First-principles data

We ran HSE03 on V$_{3}$TiO$_{8}$ in Cm and found that its net magnetic moment μ is 0.25 μB per atom.

When a neutral missing N atom (site 2 of 2) in beta-Si$_{3}$N$_{4}$ (28-atom supercell) is calculated with PBEsol, the net magnetic moment of the simulation cell (spin only) is 0.999 μB and the largest local magnetic moment (spin contribution) is 0.101 μB.

When the (1 1 0) surface plane of L10 ZnNi in P4/mmm (7.7 Å slab) is calculated with PBE, the surface formation energy is 1.59 J m-2.

When a free-standing 2D crystal of WSTe in P6$_{3}$mc (number of layers: 4) is calculated with PBE+D3(BJ) (remark: doubtful), the vacuum work function is 3.12 eV.

We ran SevenNet-l3i5 (machine-learned potential) on D019 GaTi$_{3}$ and found that its E$_{f}$ is -0.36 eV atom⁻¹.

We ran PBE on the (1 1 0) surface plane of ordered W$_{0.25}$Mo$_{0.75}$ in Cmme (7.8 Å slab) and found that its DOS near E$_{F}$ (about ±0.2 eV) is 0.992 states/eV per atom.

When the neutral B self-interstitial in α-B$_{2}$O$_{3}$ (45-atom supercell) is calculated with PBEsol, the net magnetic moment of the simulation cell (spin only) is 1 μB and the largest local magnetic moment (spin contribution) is 0.246 μB.

We ran PBE on the (10$\bar{1}$0) surface plane of Mg$_{5}$Ge in R32 (4.7 Å slab) and found that its average nearest-neighbor distance ⟨d$_{NN}$⟩ is 2.927 Å, its film thickness (nucleus to nucleus) is 3.632 Å and its shortest interatomic contact is 2.863 Å.